Calculated properties

Q: What does a mean-field microkinetic model on optB88-vdW//rev-vdW-DF2 (worse than guessing on published processes) give for thermal ALD of Ru on Ru(0001) using Ru(tmm)(CO)$_3$ and N$_2$O (doses: 10 Pa for 2 s then 100 Pa for 10 s, with 5 s purges, tmm: trimethylenemethane) (remark: this model missed its lab check; the model has no sink for the precursor's carbon, so any that stays limits growth; self-limited growth, with solid C favoured)?
A: The net Ru growth per cycle at 300 °C is 3.8 atoms/nm².

Q: What does a mean-field microkinetic model on RPBE//rev-vdW-DF2 (worse than guessing on published processes) give for thermal ALD of RuSi on Ru/Si-terminated CsCl-type RuSi(110) from Ru(acac)3, then SiH3N(CH3)2 (doses: 10 Pa for 2 s then 100 Pa for 10 s, with 5 s purges, acac: acetylacetonate) (remark: this model missed its lab check; the model has no sink for the precursor's carbon, so any that stays limits growth; saturation is unsure, as dense layers rebuild the surface; no growth of RuSi, with solid C favoured; that may be false, as this functional puts deposition too far uphill; not yet steady)?
A: The net Ru growth per cycle at 200 °C is 0.00 atoms/nm² and the net Si growth per cycle at 200 °C is 0.00 atoms/nm².